{"formula": "Ti4CrSi3", "sg": "I4/mcm", "xc": "r2SCAN", "average volume per atom [Å3/atom]": 14.5}
{"formula": "YAu₄In", "sg": "#65", "xc": "r2SCAN", "heat of formation [eV per atom]": -0.57}
{"formula": "Ca₄Pd₃Zn", "sg": "#25", "xc": "r2SCAN", "hyperbolic bandwidth [eV]": 0.00, "mean imaginary dielectric constant ε₂ due to interband transitions at wavelengths of 800 to 2500 nm": 29}
{"formula": "Zr₆AgO", "sg": "#2", "xc": "r2SCAN", "reflectance (λ = 450 nm) [%]": 54, "reflectance (λ = 550 nm) [%]": 54, "reflectance (λ = 633 nm) [%]": 55, "reflectance (λ = 650 nm) [%]": 56}
{"formula": "Hf₂NbGa₂", "sg": "#127", "xc": "r2SCAN", "bulk modulus B_0 [GPa]": 136}
{"formula": "Hf3Zr3AuSb2", "sg": "P-62m", "xc": "r2SCAN", "mean imaginary dielectric constant ε₂ due to interband transitions at wavelengths of 800 to 2500 nm": 29}
{"formula": "Y6AgZn3", "sg": "P21/m", "xc": "r2SCAN", "average QTAIM charge of Y [e]": 1.33, "average QTAIM charge of Ag [e]": -2.36, "average QTAIM charge of Zn [e]": -1.87}
{"formula": "RbKIn2I4", "sg": "P2/m", "xc": "r²SCAN + spin-orbit coupling", "r2SCAN gap with SOC [eV]": 2.68}